r2SCAN predicts that moissanite-6H (carborundum) (+1.6% equibiaxial strain in (0001)) has a lowest optical phonon at the zone centre (negative if imaginary) of 147.1 cm⁻¹, a mean lattice thermal conductivity at 300 K of 280.3 W/(m K), a lattice thermal conductivity across the c axis at 300 K of 315.7 W/(m K), a lattice thermal conductivity along the c axis at 300 K of 209.6 W/(m K) and a mean lattice thermal conductivity at 300 K with a single isotope of each element of 310.7 W/(m K). Experiment gives unstrained SiC (6H, P63mc) a thermal conductivity of 4.9 W/(cm K) (298 K), a thermal conductivity of 490 W/(m K) (single crystal, in the basal plane, 300 K, high purity) and a thermal conductivity of 273 W/(m K) (single crystal, along c, 300 K, semi-insulating).
HSE06+D3(BJ) predicts that triclinic selenium oxydifluoride in P1, triclinic (external pressure of 2 GPa) has a lowest optical phonon at the zone centre (negative if imaginary) of 119.3 cm⁻¹.
PBEsol predicts that tetragonal Co$_{2}$IrSi$_{3}$ in P4/mmm, tetragonal (keeping the Ru$_{2}$IrSi$_{3}$ lattice) has a lowest optical phonon at the zone centre (negative if imaginary) of 27.72 cm⁻¹.
HSE06 predicts that tetragonal lithium aluminum iodide in I$\bar{4}$, tetragonal (-1.5% equibiaxial strain in (100)) has a lowest optical phonon at the zone centre (negative if imaginary) of 25.22 cm⁻¹.
MACE-MPA-0 (machine-learned potential) predicts that KRb3Ag4Se4 in I4mm (under +1.8% shear between [001] and [110]) has a lowest optical phonon at the zone centre (negative if imaginary) of 33.86 cm⁻¹.
PBEsol predicts that orthorhombic ZnAlAsO in Pca2$_{1}$, orthorhombic has a lowest optical phonon at the zone centre (negative if imaginary) of 74.38 cm⁻¹.
r2SCAN predicts that rhombohedral MgCd$_{3}$SeTe$_{3}$ in R3m, rhombohedral has a lowest optical phonon at the zone centre (negative if imaginary) of 24.77 cm⁻¹.
PBEsol predicts that SrTlB2O6 in R-3 has a lowest optical phonon at the zone centre (negative if imaginary) of 97.81 cm⁻¹.